cubic (NH4)2NaGaF6 (Fm-3m), electrons as charge carriers by r²SCAN with spin–orbit coupling => thermopower at 300 K for a doping level of 1e+18 cm⁻³ -416 μV/K, thermopower at 300 K for a doping level of 1e+19 cm⁻³ -224 μV/K, thermopower at 300 K for a doping level of 1e+20 cm⁻³ -74 μV/K
orthorhombic Sr2MnAs2 (Ibam), T/K = 300 by r²SCAN+rVV10 => phonon thermal conductivity 2.8 W/(m K), phonon thermal conductivity of the isotopically pure crystal 2.8 W/(m K), phonon thermal conductivity κph in grains of size 100 nm 2.1 W/(m K), lattice thermal diffusivity (D_lat) 1.9 mm²/s, isochoric heat capacity per unit volume 1.48 MJ/(m³ K), heat-capacity-weighted anharmonic phonon linewidth as a percentage of frequency 1.5
Cs3BiO3 (P213) by r²SCAN+rVV10 and r²SCAN (remark: signs depend on the cell's orientation) => piezoelectric modulus d14 8.0 pC/N
AgCuZnGeTe4 (I-4) by r²SCAN with spin–orbit coupling (remark: The undoped crystal's own electrons and holes change the coefficient by 10 μV/K or more up to 10²⁰ per cm³ at 300 K, up to 10²⁰ at 600 K and up to 10²⁰ at 900 K, and the second set's often at heavier doping and lower temperature too. Those values, of which some even have their sign reversed, hang on the overlap, and on giving electrons and holes the same relaxation time. r2SCAN can close a real gap. HSE06 gives these bands a gap of 0.19 eV) => intrinsic conductivity normalised by the relaxation time τ at 300 K 9.5 ×10¹⁸ per Ω m s, intrinsic conductivity normalised by the relaxation time τ at 600 K 12 ×10¹⁸ per Ω m s, intrinsic conductivity normalised by the relaxation time τ at 900 K 15 ×10¹⁸ per Ω m s